First-principles data

Q: What does r2SCAN+rVV10 give for Pm-3m CoGa(110) on Fm-3m CaS(100)?
A: The shortest distance across the interface is 2.37 Å and the dipole potential step across the interface is 2.32 eV.